compound  space group  case  method  remark  result
PdNiGeSi  Pmc21  (010) face, 5.9 Å film  DFT-PBEsol  -  mean nearest-neighbour (NN) spacing 2.340 Å; distance between the top and bottom atomic planes of the slab 4.750 Å; min. internuclear distance 2.298 Å
IrNi2Cu  Pmmm  (110) surface, 4.2 Å film  MACE-MPA-0 (machine-learned potential)  -  surface energy per unit area 1.75 J/m²
MgP2SnS6  C2  free-standing 2D crystal, 2 layers  rev-vdW-DF2  -  electron affinity χ 4.09 eV
CdScInO4  R3m  (11-20) face, 7.0 Å film  DFT-r2SCAN  -  surface energy per unit area 1.11 J/m²
HfTa2Mo3C6  Pm  -  DFT-PBEsol  -  average distance between Mo and its 6 nearest neighbours 2.200 Å
Y8BiSb3S6  P-6m2  -  DFT-PBEsol  -  volume 26.6 Å³/atom
NbWC2  P-6m2  point defect V(W)[0], 32-atom cell, from the pure elements  DFT-r2SCAN  -  ΔE_f 2.37 eV
tetragonal Sr2NiWO6  -  point defect F(O) (6-fold site), 1 in 18  DFT-PBE  doubtful  cell spin magnetic moment 5 Bohr magnetons; maximum atom-resolved spin moment 1.420 Bohr magnetons